crystal  space group  system  functional  remark  result
Zr2Ti3Ge4  P21/c  at 4 GPa  r²SCAN  -  density of states within about 0.4 eV of the Fermi energy 0.569 states/eV per atom
Ag3AsO4  P-43n  at 4 GPa  GGA-PBEsol  -  density of states within about 0.4 eV of the Fermi energy 0.310 states/eV per atom
Pb6Ge3Si5  R3m  -  GGA-PBEsol  -  density of states within about 0.4 eV of the Fermi energy 0.348 states/eV per atom
UCo3  R-3m  -  PBEsol+SOC  -  density of states within about 0.4 eV of the Fermi energy 1.693 states/eV per atom
SrCoPdO6  P-31m  +2% uniaxial strain along [0001], other dimensions held  optPBE-vdW  doubtful: a missing or small moment may come from starting with too little spin, or none  density of states within about 0.4 eV of the Fermi energy 0.699 states/eV per atom; spin polarization around the Fermi energy -21.36 %
Cd3Se2Te  P2/m  -  LAK  -  density of states within about 0.4 eV of the Fermi energy 0.175 states/eV per atom
CaBi4O6Br2  I4/mmm  -  BEEF-vdW  -  density of states within about 0.4 eV of the Fermi energy 0.210 states/eV per atom
MnCo3Ga2  P-3m1  +2.4% uniaxial strain along [1-100], other dimensions held  GGA-PBEsol  -  density of states within about 0.4 eV of the Fermi energy 0.681 states/eV per atom; maximum atom-resolved spin moment 2.851 μB; energy relative to the unstrained structure 6.819 meV per atom; uniaxial tensile stress (negative in compression) 7.811 GPa
Lu6Se5  C2/m  on the lattice of Sc6Se5  AM05  -  density of states within about 0.4 eV of the Fermi energy 0.476 states/eV per atom
NiPtAl12  P-1  -  GGA-PBEsol  -  density of states within about 0.4 eV of the Fermi energy 0.362 states/eV per atom
Sn3Bi2Se6  P-31m  -  GGA-PBEsol  doubtful: the cell's symmetry or starting geometry may have kept it from a lower structure  density of states within about 0.4 eV of the Fermi energy 0.150 states/eV per atom
AgMnTe2  Cm  -  rMS-RPBEl  -  density of states within about 0.4 eV of the Fermi energy 0.454 states/eV per atom; maximum atom-resolved spin moment 4.014 μB
W2Ru2Cu3Ni  Cmmm  -  HSE  -  density of states within about 0.4 eV of the Fermi energy 0.505 states/eV per atom
PuRu2  P63/mmc  -  r²SCAN  doubtful  density of states within about 0.4 eV of the Fermi energy 1.378 states/eV per atom; spin polarization around the Fermi energy 46.51 %; arithmetic mean of the Voigt and Reuss shear moduli 22.72 GPa; Young's modulus (Voigt–Reuss–Hill average) 65.23 GPa; C11 228.2 GPa; C12 155.7 GPa
Co9ZnGa2  P4/mmm  at 8 GPa  GAM  -  density of states within about 0.4 eV of the Fermi energy 1.433 states/eV per atom; spin polarization around the Fermi energy -82.34 %; maximum atom-resolved spin moment 1.686 μB
HfTiIr4Zn2  I4mm  -  r²SCAN  -  density of states within about 0.4 eV of the Fermi energy 0.311 states/eV per atom; E − E(P4/mmm order, 100% unlike pairs) 61.25 meV per atom
Ca2LuNi7P3  I-4m2  -  r²SCAN  -  density of states within about 0.4 eV of the Fermi energy 0.467 states/eV per atom; arithmetic mean of the Voigt and Reuss shear moduli 58.09 GPa; Young's modulus (Voigt–Reuss–Hill average) 152.0 GPa; C11 205.8 GPa; C12 80.94 GPa; C13 105.6 GPa
In3S4  Fd-3m  +1% biaxial strain in the (001) plane  TASK  -  density of states within about 0.4 eV of the Fermi energy 0.336 states/eV per atom
Ni4Te3SO4  I4mm  spins alternating (110) planes  BEEF-vdW  -  density of states within about 0.4 eV of the Fermi energy 0.592 states/eV per atom; spin polarization around the Fermi energy -14.93 %; maximum atom-resolved spin moment 1.024 μB
Sc2Ni9Ga  P4/mmm  -  SCAN+rVV10  -  density of states within about 0.4 eV of the Fermi energy 0.603 states/eV per atom; spin polarization around the Fermi energy -50.72 %; maximum atom-resolved spin moment 0.426 μB
TaWS2Se2  P-3m1  -  HLE17  -  density of states within about 0.4 eV of the Fermi energy 0.375 states/eV per atom
URh2Ge2  I4/mmm  +2.4% uniaxial strain along [100]  r²SCAN  -  density of states within about 0.4 eV of the Fermi energy 0.796 states/eV per atom; spin polarization around the Fermi energy 26.09 %; maximum atom-resolved spin moment 2.622 μB; energy relative to the unstrained structure -8.545 meV per atom; uniaxial tensile stress (negative in compression) 3.739 GPa
MgFePd6  Fmm2  -  vdW-DF2  -  density of states within about 0.4 eV of the Fermi energy 0.936 states/eV per atom; spin polarization around the Fermi energy -28.23 %; maximum atom-resolved spin moment 3.131 μB
Ba4TiRuO8  Cmmm  -1.5% uniaxial strain along [010], other dimensions held  GGA-PBEsol  -  density of states within about 0.4 eV of the Fermi energy 0.265 states/eV per atom; spin polarization around the Fermi energy -89.14 %; maximum atom-resolved spin moment 1.305 μB; energy relative to the unstrained structure 2.366 meV per atom; uniaxial tensile stress (negative in compression) -3.171 GPa